First-principles data

With GGA-PBE, we obtain for Ta4C (Pm-3m) an atomic volume of 16.2 A^3/atom.
Calculations on V2NiP2O10 (P21/c) with PBE+U yield an atomic volume of 11.7 A^3/atom.
With GGA-PBEsol, we obtain for GaBAs2 (R3m) an atomic volume of 18.4 A^3/atom.
Calculations on VBaF5 (Pmma) with PBE+U yield an atomic volume of 16.0 A^3/atom.